{"compound": "reconstructed clean β-Si3N4(0001)", "system": "one impact of a neutral 25 eV O atom, normal incidence, aimed 0.1 Å from the highest Si atom, along a line passing 0.10 Å from Si 0.6 Å below the top and 1.66 Å from N at the top, slab at 0 K, depths measured down from the host's highest atom, negative above it", "method": "r²SCAN molecular dynamics", "remark": "one trajectory, not a mean", "projectile's kinetic energy 28.7 fs into the simulation [eV]": 3.44, "projectile's kinetic energy 39.3 fs into the simulation [eV]": 3.30, "projectile's kinetic energy 49.4 fs into the simulation [eV]": 3.14}
{"compound": "single-layer MoS2 nanosheet", "system": "one impact of a neutral 25 eV Kr atom, normally incident, aimed 1.44 Å from one top-layer S atom and 1.89 Å from another, substrate temperature 0 K, depths relative to the highest substrate atom, negative above it", "method": "r²SCAN molecular dynamics", "remark": "one trajectory, not a mean", "projectile's kinetic energy 1.3 fs into the simulation [eV]": 25.03, "projectile's kinetic energy 9.8 fs into the simulation [eV]": 24.91, "projectile's kinetic energy 18.5 fs into the simulation [eV]": 24.02, "projectile's kinetic energy 27.4 fs into the simulation [eV]": 20.53, "projectile's kinetic energy 37.6 fs into the simulation [eV]": 12.89, "projectile's kinetic energy 54.3 fs into the simulation [eV]": 4.25}